First-principles data

| Formula | Space group | Method | Result |
|---|---|---|---|
| Ca4AgAuN2 | Amm2, orthorhombic | r²SCAN | nearest neighbours (Ca–N) 2.38 Å; nearest neighbours (Ag–Au) 2.84 Å |
| PdPt9Cu2 | P4/mmm, tetragonal | r²SCAN | mean Bader charge (Pd) 0.18 e; mean Bader charge (Pt) -0.13 e; mean Bader charge (Cu) 0.50 e |